compound  symmetry  system  method  result
Ti₄Pt₃  R3̄, rhombohedral  -  optPBE-vdW  N(E) within ~0.4 eV of EF 1.063 states/eV per atom
Ba₅Al₆  P6̄m2, hexagonal  Rb_Ba (5-fold site), 1-in-15 replacement  HSE03  N(E) within ~0.4 eV of EF 0.568 states/eV per atom
BaMgPdZn  R3m, rhombohedral  -  PBEsol  N(E) within ~0.4 eV of EF 0.552 states/eV per atom
Ca2IrPd3Ga4  P-4m2  neutral Ir-on-Pd antisite (4-fold site), 30-atom cell  PBEsol  N(E) within ~0.4 eV of EF 0.409 states/eV per atom
MgNi2Cu3  C2/m  -  PBEsol  N(E) within ~0.4 eV of EF 0.644 states/eV per atom
Pd4Cu3As  I4/mmm  Ge substituting for As, 1 in 4  N12  N(E) within ~0.4 eV of EF 0.383 states/eV per atom
ScHf₂ZrN₄  P2/m, monoclinic  neutral V_Sc, calculated in a cell of 32 atoms  HSEsol  N(E) within ~0.4 eV of EF 0.209 states/eV per atom
CuAl2-type dichromium boride  -  -  HSE03  N(E) within ~0.4 eV of EF 0.511 states/eV per atom
ZrPd₉Au₂  P4/mmm, tetragonal  Cu_Au, 1-in-4 replacement  PBEsol  N(E) within ~0.4 eV of EF 0.858 states/eV per atom
CaIrP  P213  Au substituting for Ir, 1 in 8  AM05  N(E) within ~0.4 eV of EF 0.316 states/eV per atom
Ti2SnS2SeTe3  P1  -  MS-B86bl  N(E) within ~0.4 eV of EF 0.414 states/eV per atom
Hg4Ag2Pd3  Fmm2  -  PBEsol  N(E) within ~0.4 eV of EF 0.328 states/eV per atom; ΔE_mix vs. I4/mmm Hg₄Ag₅ and I4/mmm Hg₄Pd₅ -20.10 meV atom⁻¹
Pt₇Cu  Fm3̄m, cubic  Zn_Cu, 1-in-4 replacement  LDA  N(E) within ~0.4 eV of EF 1.115 states/eV per atom
Mg₄Au₃Bi  R3̄m, rhombohedral  Pt_Au (8-fold site), with 8.33% platinum  PBEsol  N(E) within ~0.4 eV of EF 0.284 states/eV per atom
CuAuLi₈  I4₁/a, tetragonal  -  OFR2  N(E) within ~0.4 eV of EF 0.367 states/eV per atom
VCr₃  Cmcm, orthorhombic  neutral Va_Cr (next to 4 Cr and 4 V), calculated in a cell of 32 atoms  r²SCAN+rVV10  N(E) within ~0.4 eV of EF 0.694 states/eV per atom
Y6AsSe5  C2/m  neutral O interstitial, 36-atom cell  vdW-DF3-opt2  N(E) within ~0.4 eV of EF 0.411 states/eV per atom
Zr3In  I4/mmm  -  r²SCAN  N(E) within ~0.4 eV of EF 0.881 states/eV per atom
4H-niobium diselenide  P6̄m2, hexagonal  Te_Se (site 1 of 4), with 12.5% tellurium  PBEsol  N(E) within ~0.4 eV of EF 0.770 states/eV per atom
La₂Cr₂C₃  C2/m, monoclinic  -  mBEEF  N(E) within ~0.4 eV of EF 0.654 states/eV per atom
LaZn₂GaGe  P4/nmm, tetragonal  neutral Ge_Ga, calculated in a cell of 40 atoms  BLYP  N(E) within ~0.4 eV of EF 0.282 states/eV per atom
ordered Ta₁.₂₅Nb₀.₇₅C  Cm, monoclinic  -  r²SCAN  N(E) within ~0.4 eV of EF 0.279 states/eV per atom
TiSnPt₂Se₈  P3m1, trigonal  Ga_Sn, 1-in-4 replacement  r²SCAN+D3(BJ)  N(E) within ~0.4 eV of EF 0.258 states/eV per atom
Sr5Al5Sn  P-6m2  Hg substituting for Al (3-fold site), 1 in 20  HSEsol  N(E) within ~0.4 eV of EF 0.326 states/eV per atom